Simulation summary

Crystal & Space group & System & Method & Result \\
\hline
InPS$_2$Se$_2$ & P1 & yttrium-for-indium substitution, 1 in every 6 substituted & DFT-HSE06 & calculated largest energy gap near the Fermi level 2.842 eV; calculated energy separation between the highest filled and lowest empty states 2.842 eV \\
Cd5Zn2Se3Te4 & P1 & neutral Te vacancy (site 1 of 4), 28-atom cell & HSEsol & calculated largest energy gap near the Fermi level 1.724 eV; calculated energy separation between the highest filled and lowest empty states 1.724 eV \\
CoIr & R$\bar{3}$m & - & DFT-PBEsol & lattice constant a 2.637 Å; c 24.93 Å; volumetric mass density 16.66 g cm⁻³; average nearest-neighbor distance ⟨d$_{NN}$⟩ 2.502 Å; minimum nearest-neighbour distance 2.427 Å \\
LaSbP$_2$ (010) surface & Cm & thickness t = 11.9 Å & PBEsol+D3(BJ) & conduction band minimum below the vacuum level 4.3 eV \\